Simulation summary

cesium lithium molybdate (I-4, #82) by GGA-PBE → E$_f$ -2.24 eV per atom
BiBaO$_2$Br (I4mm, #107), -1% uniaxial strain along [110] by GGA-PBEsol → calculated minimum direct band gap 2.235 eV